Calculated properties

RPBE//rev-vdW-DF2 gives Ru(dmpd)2 adsorbed on Ru(0001) precovered with 10.1 H per nm² (1.59 nm² cell, dmpd: 2,4-dimethylpentadienyl) (remark: the same calculation in rev-vdW-DF2 missed its lab check on clean surfaces; the search may have missed a lower arrangement of the layer) an adsorption energy (negative values indicate binding) of 1.46 eV and a change in adsorption energy relative to the clean surface (positive = weaker binding) of 0.55 eV.
transition-state theory on ωB97M-V//PBE0-D3(BJ) gives the gas-phase reaction SnMe3(NiPr2) → SnHMe3 + iPrN=CMe2 (remark: not checked against measurements) a log10 of the first-order rate coefficient at the high-pressure limit, in s⁻¹, at 200 °C of -13.3, a log10 of the first-order rate coefficient at the high-pressure limit, in s⁻¹, at 300 °C of -8.7 and a log10 of the first-order rate coefficient at the high-pressure limit, in s⁻¹, at 400 °C of -5.4.
HSE06 predicts that an O vacancy with added 2 H near the interface of amorphous SiO2 on amorphous InGaZnO4 (model 2) (3.2 Å into the amorphous InGaZnO4 from interface 1) (remark: one site in one model; the passivant doesn't stay bonded at the defect; the defect moves or rebonds away from this site; an unsure charge correction; its depth differs with its charge; not checked against measurements) has an E$_{bind}$ (>0 if bound) with respect to 2 separate H_i at 5.0 Å inside a-InGaZnO$_4$, E$_F$ at the a-InGaZnO$_4$ conduction-band minimum of 0.51 eV.
rev-vdW-DF2 gives CH$_3$N(C)CH$_3$(a) → CH$_3$N(C)CH$_2$(a) + H(a) on the Cu(111) facet (remark: this method missed its lab check) a barrier height from the adsorbed reactant to the transition state of 1.63 eV.
r²SCAN+rVV10 predicts that the etch step (*Si)2Si(OH)2 + H2O(g) → (*Si)Si(OH)3 + *SiH (H2O breaking the Si-Si back bond; once the site has reacted with 1 H2O) on Si(111), with one H on each top Si atom (1.15 nm² cell) has a Si-O distance at the transition state (a bond that the reaction forms) of 1.81 Å, a Si-H distance at the transition state (a bond that the reaction forms) of 2.12 Å, an oxygen–hydrogen separation in the transition state for the bond that breaks of 1.03 angstrom and a TS bond distance of the Si–Si bond cleaved in the reaction of 3.21 angstrom.
r2SCAN predicts that an O atom (bonded to 2 Ga and 1 Zn; 3.07 Å from the defect) at an O vacancy (charge +2; the missing O was bonded to 2 In and 1 Ga; nearest metals In at 2.1 Å, In at 2.3 Å, Ga at 2.7 Å, Ga at 3.3 Å and Ga at 3.9 Å) in InGaZnO$_4$ in a low-density amorphous state at 4.75 g/cm³ (remark: not checked against measurements; a learned potential made the glass; without the cell's charged background, about 0.2 eV higher per unit of positive charge; with the core hole its sign may differ) has an initial-state O 1s core-level shift (CLS) from the mean O binding energy in the defect-free film of 0.13 eV and an initial-state oxygen 1s core-electron binding energy minus that of the same atom without the defect of -0.09 eV.
PBE0-D3(BJ) predicts that gaseous [InCl2(NMe2)]2 has an interatomic distance between the central indium atom and the chlorine atom of the ligand of 2.328 angstrom, an interatomic distance between the central indium atom and the nitrogen atom of the ligand of 2.196 angstrom, an intrinsic atomic orbital partial charge on the central indium of 0.98 e, a QTAIM charge on the central In of 1.65 e and a spacing between the two central atoms of 3.184 angstrom.
ωB97M-V//r²SCAN+rVV10 gives the reaction [C2H5O]* + HfCl4 → Cl* + [C2H5O]HfCl3 at a full inhibitor layer of ethanol (bound by EtOH + OH* → C2H5O* + H2O; 4.7 per nm²), less one molecule per cell, on a-Ta$_2$O$_5$ with a surface OH coverage of 4.7 per nm² (in-plane cell area 1.27 nm²) (remark: not checked against measurements; one patch of a glass that a learned potential made; the slab has a lower form) a ΔE$_{rxn}$ (separated reactants → adsorbed products) of -1.66 eV and a ΔE$_{rxn}$ (separated reactants → separated products) of 0.10 eV.
PBEsol + Landauer transport gives the fcc Ir(111) / 3.5 C atoms per nm² / fcc Ir(111) junction (listed from the bottom up, close-packed rows parallel, the two leads aligned) (remark: the same calculation in r2SCAN missed its lab check on sharp joins of pure metals; an idealized interface) a RA of 0.158 fΩ m², an electron reflection coefficient R (mean) of 23.0 % and a Landauer conductance divided by cross-sectional area of 1.459 ×10¹⁵ S/m².
B2GP-PLYP-D3(BJ)//ωB97X-D3(BJ) gives the gas-phase dissociative electron attachment e⁻ + MoO2(acac)2 → MoO2(acac) + acac⁻ (acac: acetylacetonato) (remark: not checked against measurements) a reaction threshold energy from thermochemistry at 0 K of 0.75 eV.
r²SCAN+rVV10 predicts that a wurtzite Al$_{0.67}$Sc$_{0.33}$N (0001) film sandwiched between short-circuited RuO$_2$-terminated SrRuO$_3$(001) electrodes (8 cation planes thick, ordered alloy with zigzag chains of the rarer cation, cubic perovskite SrRuO3 strained to fit the film, single domain, planes counted from the interface that the polarization points away from) (remark: not checked against measurements; the electrode is strained by up to 6.2%; an electrode reconstructed; an interface reacted) has a Bader charge averaged over the cations in cation plane 1 of 2.25 e, a Bader charge averaged over the cations in cation plane 2 of 2.23 e, a Bader charge averaged over the cations in cation plane 3 of 2.23 e, a Bader charge averaged over the cations in cation plane 4 of 2.23 e, a Bader charge averaged over the cations in cation plane 5 of 2.23 e and a Bader charge averaged over the cations in cation plane 6 of 2.22 e.
ωB97X-D3(BJ) gives gaseous Si(tBu)F3⁺ (doublet, cation of: (tert-butyl)trifluorosilane) a distance from central Si to ligand C of 2.053 angstrom, a distance from central Si to ligand F of 1.553 angstrom, a C–Si–F valence angle of 105 deg and a θ_F-Si-F of 113 deg.